1. MgPd6Zn5 [Cmmm], (010) surface, 18.4 Å film: PBEsol workfunction 4.49 eV
2. Zr₄CoAg [P4/mcc], (101) facet, 4.1 Å thick film: GAM workfunction 3.42 eV
3. BaSr [P-3m1], (10-10) facet, 7.4 Å thick film: PBEsol workfunction 2.46 eV
4. RbAgInCl6 [C2], (100) surface, 10.4 Å film: r²SCAN+D3(BJ)-ATM workfunction 6.60 eV